Simulation summary

Calculations on ThRu₂Si₂ (I4/mmm) with DFT (r2SCAN) yield a mean on-site force constant Φ_ii of Th of 105 N/m, a mean on-site force constant Φ_ii of Ru of 252 N/m and a mean on-site force constant Φ_ii of Si of 196 N/m.
With DFT (r2SCAN), we obtain for Co2Ge (Pnma) a mean on-site force constant Φ_ii of Co of 150 N/m and a mean on-site force constant Φ_ii of Ge of 183 N/m.
Calculations on Sr3Co(CN)3 (P63/m) with DFT (r2SCAN) yield a mean on-site force constant Φ_ii of Sr of 91 N/m, a mean on-site force constant Φ_ii of Co of 457 N/m, a mean on-site force constant Φ_ii of C of 558 N/m and a mean on-site force constant Φ_ii of N of 422 N/m.
Calculations on K₂Ca₃Si₃O₁₀ (C2/c) with DFT (r2SCAN) yield a mean on-site force constant Φ_ii of K of 63 N/m, a mean on-site force constant Φ_ii of Ca of 125 N/m, a mean on-site force constant Φ_ii of Si of 744 N/m and a mean on-site force constant Φ_ii of O of 286 N/m.
Calculations on K₂SnO₂ (P2₁2₁2₁) with DFT (r2SCAN) yield a mean on-site force constant Φ_ii of K of 41 N/m, a mean on-site force constant Φ_ii of Sn of 264 N/m and a mean on-site force constant Φ_ii of O of 136 N/m.
With DFT (r2SCAN), we obtain for ZrTi3N4 (Pm-3m) a mean on-site force constant Φ_ii of Zr of 338 N/m, a mean on-site force constant Φ_ii of Ti of 150 N/m and a mean on-site force constant Φ_ii of N of 217 N/m.
Calculations on Sr₆Cr₉O₂S₂₂ (R-3) with DFT (r2SCAN) yield a mean on-site force constant Φ_ii of Sr of 54 N/m, a mean on-site force constant Φ_ii of Cr of 210 N/m, a mean on-site force constant Φ_ii of O of 177 N/m and a mean on-site force constant Φ_ii of S of 121 N/m.
With DFT (r2SCAN), we obtain for Tb₃ONSe₂ (C2/m) a mean on-site force constant Φ_ii of Tb of 191 N/m, a mean on-site force constant Φ_ii of O of 162 N/m, a mean on-site force constant Φ_ii of N of 203 N/m and a mean on-site force constant Φ_ii of Se of 103 N/m.
Calculations on BaMo₃Se₃ (P6₃/m) with DFT (r2SCAN) yield a mean on-site force constant Φ_ii of Ba of 47 N/m, a mean on-site force constant Φ_ii of Mo of 272 N/m and a mean on-site force constant Φ_ii of Se of 100 N/m.
Calculations on BiCrSbO₆ (P4₂nm) with r2SCAN+U yield a mean on-site force constant Φ_ii of Bi of 284 N/m, a mean on-site force constant Φ_ii of Cr of 296 N/m, a mean on-site force constant Φ_ii of Sb of 473 N/m and a mean on-site force constant Φ_ii of O of 191 N/m.
Calculations on thulium bismuthide (TmBi) (Fm-3m) with r2SCAN+rVV10 yield a mean on-site force constant Φ_ii of Tm of 93 N/m and a mean on-site force constant Φ_ii of Bi of 111 N/m.
Calculations on Cu2BeSiTe4 (I-42m) with r2SCAN+rVV10 yield a mean on-site force constant Φ_ii of Cu of 85 N/m, a mean on-site force constant Φ_ii of Be of 86 N/m, a mean on-site force constant Φ_ii of Si of 166 N/m and a mean on-site force constant Φ_ii of Te of 141 N/m.
Calculations on cadmium germanium nitride (CdGeN₂) (I-42d) with DFT (r2SCAN) yield a mean on-site force constant Φ_ii of Cd of 138 N/m, a mean on-site force constant Φ_ii of Ge of 423 N/m and a mean on-site force constant Φ_ii of N of 286 N/m.
Calculations on Bi2Nb3S6 (P63/mcm) with DFT (r2SCAN) yield a mean on-site force constant Φ_ii of Bi of 56 N/m, a mean on-site force constant Φ_ii of Nb of 288 N/m and a mean on-site force constant Φ_ii of S of 178 N/m.
With DFT (r2SCAN), we obtain for LiRhS₄ (P2₁/c) a mean on-site force constant Φ_ii of Li of 51 N/m, a mean on-site force constant Φ_ii of Rh of 250 N/m and a mean on-site force constant Φ_ii of S of 175 N/m.
Calculations on ThSe2 (Pnma) with r2SCAN+rVV10 yield a mean on-site force constant Φ_ii of Th of 138 N/m and a mean on-site force constant Φ_ii of Se of 103 N/m.